At the LDA level, CrTaTe4 (space group P2/m) shows a ΔEf of -0.2 eV atom⁻¹.

According to r2SCAN+rVV10, ordered CdS0.5Se0.5 (space group P4/mmm, #123) has a theoretical density of 6.538 g cm⁻³, an average nearest-neighbor distance of 2.770 Å, a length of lattice vector a of 3.924 Å, a lattice parameter c of 5.541 Å and an average nearest-neighbor distance at the 3-coordinate Cd site of 2.772 Å.